mono-F-terminated Si(111), one F per top-layer Si, etch step (*Si)3Si• + CF3I(g) → (*Si)3SiI + CF3(g) (the dangling bond taking I from CF3I), 1.15 nm² slab cell by rev-vdW-DF2//r2SCAN+rVV10 (remark: not checked against measurements) => E_ads before reaction (negative = bound) -0.38 eV, overall reaction energy, separated reactants to separated products -0.51 eV, reaction energy from the separated reactants to the adsorbed products, before desorption -0.63 eV, desorption energy (E_des) of the gas-phase product 0.12 eV
Si0.5Ge0.5(100)-(2×1), with one F on each dimer atom, etch step (*Ge)2(*SiF)GeF + HF(g) → (*Ge)(*SiF)GeF2 + *GeH (HF breaking the Ge-Ge back bond), 1.22 nm² slab cell by HSE06-D3(BJ)//r2SCAN+rVV10 (remark: not checked against measurements; one random arrangement of the alloy) => E_ads before reaction (negative = bound) -0.47 eV, product energy with respect to the separated reactants 0.30 eV